Simulation summary

* Zr2InC MAX phase (P63/mmc), neutral C interstitial, 32-atom cell: DFT (PBEsol) density of states within about 0.4 eV of the Fermi energy 0.403 states/eV per atom